DFT results

Formula	Symmetry	System	Functional	ΔE relative to the P3m1 ordered structure (17% unlike pairs) [meV per atom]
GaAl2N3	P63mc	-	PET-OMat-S (machine-learned potential)	0.370
ordered In0.5Al0.5P	P3m1, No. 156	ordered, space group P3m1, 33% unlike pairs	PET-MAD-S 1.6 (machine-learned potential)	-0.093
Ga2AlN3	P3m1, No. 156	ordered, space group P3m1, 33% unlike pairs	PET-OMat-S (machine-learned potential)	0.643